Computed values

Cu4SiP8 (space group I41/a, No. 88), (110) surface, Cu termination above P, Cu and P by DFT-r2SCAN -> γ_surf 0.9 J m-2
CaZnO2 (space group Pna21, No. 33), (010) surface, O termination above CaZn, O, O and CaZnO by DFT-r2SCAN -> γ_surf 0.9 J m-2
Ho2Al (space group Pnma, No. 62), (101) surface, Al termination above Ho and 2 Ho by DFT-r2SCAN -> γ_surf 1.2 J m-2
ErZrSb (space group I4/mmm, No. 139), (110) surface, half a plane of Zr termination above ErSb by DFT-r2SCAN -> γ_surf 1.2 J m-2
Zr6C3N2 (space group C2/m, No. 12), (001) surface, half a plane of N termination above 3 Zr by DFT-r2SCAN -> γ_surf 2.4 J m-2
TbCo2In (space group Pmma), (001) surface, ending in In over Tb by DFT-r2SCAN -> γ_surf 0.9 J m-2
Y5Cu3 (space group P4/mmm, No. 123), (101) surface, half a plane of Cu termination above Cu and Y by DFT-r2SCAN -> γ_surf 1.3 J m-2
CaNi2Si2 (space group I4/mmm, No. 139), (103) surface, Ni termination above Si by DFT-r2SCAN -> γ_surf 1.3 J m-2